Simulation summary

Within r²SCAN, O4PdTi in No. 65 (at a temperature of 600 K) is found to have a v_median of heat carriers along the axis of smallest κ of 2.7 km s⁻¹ and a median heat-carrier lifetime in the least thermally conductive direction of 2.0 ps.
Within r²SCAN, CaGeO4Zn in No. 63 (at a temperature of 600 K) is found to have a v_median of heat carriers along the axis of smallest κ of 2.5 km s⁻¹ and a median heat-carrier lifetime in the least thermally conductive direction of 5.8 ps.
Within r²SCAN, LaGaOSe2 in Pca21 (at 600 K) is found to have a v_median of heat carriers along the axis of smallest κ of 1.5 km s⁻¹ and a median heat-carrier lifetime in the least thermally conductive direction of 13 ps.
Within r2SCAN+rVV10, As3Ga5Se3 in No. 25 (at a temperature of 300 K) is found to have a median v_g of heat-carrying phonons along the κ_max direction of 1.6 km s⁻¹ and a median lifetime of heat-carrying phonons along the direction of highest thermal conductivity of 32 ps.
Cu2O4P in No. 2 (at a temperature of 300 K) was studied in r²SCAN, where its median v_g of heat-carrying phonons along the κ_max direction equals 1.7 km s⁻¹ and its median lifetime of heat-carrying phonons along the direction of highest thermal conductivity equals 1.7 ps.
Within r2SCAN+rVV10, P2S6Sc in No. 146 (at a temperature of 600 K) is found to have a v_median of heat carriers along the axis of smallest κ of 1.8 km s⁻¹ and a median heat-carrier lifetime in the least thermally conductive direction of 9.3 ps.
GdNaSe2 in No. 166 (at a temperature of 300 K) was studied in r2SCAN+rVV10, where its median v_g of heat-carrying phonons along the κ_max direction equals 1.4 km s⁻¹ and its median lifetime of heat-carrying phonons along the direction of highest thermal conductivity equals 12 ps.
GaRhSe3 in No. 62 (at a temperature of 600 K) was studied in r2SCAN+rVV10, where its v_median of heat carriers along the axis of smallest κ equals 1.3 km s⁻¹ and its median heat-carrier lifetime in the least thermally conductive direction equals 40 ps.
Within r2SCAN+rVV10, ScCl3 in R-3 (at 300 K) is found to have a v_median of heat carriers along the axis of smallest κ of 1.5 km s⁻¹ and a median heat-carrier lifetime in the least thermally conductive direction of 9.3 ps.
Within r2SCAN+rVV10, tetragonal thallium monoselenide (at a temperature of 300 K) is found to have a v_median of heat carriers along the axis of smallest κ of 0.68 km s⁻¹ and a median heat-carrier lifetime in the least thermally conductive direction of 4.7 ps.
Within r²SCAN, Zr2InN in P63/mmc (at 600 K) is found to have a median v_g of heat-carrying phonons along the κ_max direction of 1.7 km s⁻¹ and a median lifetime of heat-carrying phonons along the direction of highest thermal conductivity of 5.1 ps.
Within r2SCAN+rVV10, BiSeCl (bismuth selenochloride) in No. 62 (at a temperature of 300 K) is found to have a median v_g of heat-carrying phonons along the κ_max direction of 1.2 km s⁻¹ and a median lifetime of heat-carrying phonons along the direction of highest thermal conductivity of 8.4 ps.